Calculated properties

monoclinic (P21/c) ZrO2 with Sn on 3.12% of the cation sites and uncompensated vacancies on 3.12% of the O sites, stress-free, one quasi-random Zr31SnO62 cell / r2SCAN+rVV10 (remark: not checked against measurements) / εr^S (static, mean) 20.0 / direction-averaged optical permittivity 5.13 / lowest eigenvalue of the clamped static dielectric tensor 16.7 / intermediate principal static dielectric constant at constant strain 21.1 / highest principal static k value at fixed strain 22.2
dissociation of adsorbed Al(CH3)Br into adsorbed Al(CH3) and an adsorbed Br atom on Al-terminated γ-TiAl(110) / r2SCAN+rVV10//rev-vdW-DF2 (remark: this method puts whole depositions too far uphill; the slab's lower magnetic state isn't used) / reaction energy with each species adsorbed separately 0.08 eV
gallium mononitride [#186], wurtzite structure, in hydrostatic tension / DFT (r2SCAN) / shortest Ga–N bond length at peak stress among bonds present in the unstrained crystal 2.17 Å / d_max(Ga–N) at peak stress over pairs that are neighbors at zero strain 2.27 Å
gas-phase protolysis Ru(CH3)Cp(CO)2 + CH3OH → Ru(CH3O)Cp(CO)2 + CH4 / ωB97X-D3(BJ) / ΔS of reaction at 1 bar and 298 K -27.4 J/(mol K) / zero-point energy correction to the reaction enthalpy -5.6 kJ/mol
freestanding AlN thin film with (0001) orientation and 4 cation layers derived from the wurtzite structure (P63mc), 2×2 cell, with 3 × (OH⁻ added on the positive face and H⁺ added on the negative face) per 33 Å² cell / r2SCAN+rVV10 (remark: not checked against measurements) / mean bond length of oxygen with 4 cation neighbours on the positively polarised face 1.90 Å / average q_Bader of O bound to 4 cations (P+ face) -1.72 e
an O vacancy holding one H in amorphous Ga-Zn oxide (Ga:Zn = 1:5) / HSE06 (relaxed in HSE06) (remark: a learned potential made the glass; not checked against measurements; the RPA puts such levels lower in energy; some of its traps are shallow in r2SCAN, and may ionise in a larger cell) / spread (1σ) of the +1/-1 defect transition level over sites 0.21 eV / std. dev. of ε(+1/-1) across sites, each charge state taken after any hop to lower energy 0.22 eV
amorphous In-Ga-Zn oxide (In:Ga:Zn = 1:1:2), O atom (bonded to 1 In, 1 Ga and 1 Zn at 1.83 to 2.07 Å), defect-free, quenched sample 5 / DFT (r2SCAN) (remark: such values missed their lab check; a learned potential made the glass) / ¹⁷O QCC (C_Q) 5.70 MHz / asymmetry ηQ of the quadrupole coupling tensor 0.42
β-Si3N4(0001) with 6.0 OH/nm² and 6.0 NH/nm², reaction O-[C3H9Si]* + MoCl5 → O-MoCl4* + [C3H9Si]Cl at a full inhibitor layer of (dimethylamino)trimethylsilane (bound by SiMe3(NMe2) + H* → SiC3H9* + C2H7N; 2.0 per nm²), less one molecule per cell,, 1.50 nm² cell, gas at 10 Pa / transition-state theory on r2SCAN+rVV10 (remark: not checked against measurements; an unconfirmed saddle; the slab has a lower form; with estimated vibrations) / log10 of net reaction events per site per second at 250 °C, disregarding competing reactions -19.0 / log10 of net reaction events per site per second at 400 °C, disregarding competing reactions -14.8 / log10 of net reaction events per site per second at 550 °C, disregarding competing reactions -12.2
gaseous IrO2F2, name: difluorodioxoiridium / ωB97M-V//ωB97X-D3(BJ) (remark: not checked against measurements; spin-contaminated) / vertical electron affinity (VEA) 2.94 eV
Al2Lu [#227], vacancy-mediated Lu self-diffusion jump, 3.34 Å jump with fractional vector 0.25, 0.25, 0.25 / DFT (PBEsol) (remark: not checked against measurements) / migration energy Em 0.89 eV
vapor-phase conversion of HfCl4 and SiH3 into HfCl3 and SiH3Cl by an abstraction mechanism / CCSD(T)//ωB97X-D3(BJ) (remark: the same calculation in ωB97M-V missed its lab check on transition metals' reaction enthalpies; strong spin-orbit coupling is left out) / ΔHr(T = 298 K) 48.6 kJ/mol
a-HfF4, reaction HfI4* → Hf vacancy + HfI4(g) at a top Hf atom (originally bonded to 6 F), 1.39 nm² cell / rev-vdW-DF2//r2SCAN+rVV10 (remark: not checked against measurements; a state may be metastable; one site of one small amorphous model) / desorption energy of the etching product 1.15 eV